Simulation summary

Zn$_{2}$CdSe$_{3}$ in I2$_{1}$2$_{1}$2$_{1}$, #24 | Stillinger-Weber (force field) | mixing enthalpy with respect to P6222 ZnSe and P6222 CdSe 15.70 meV/atom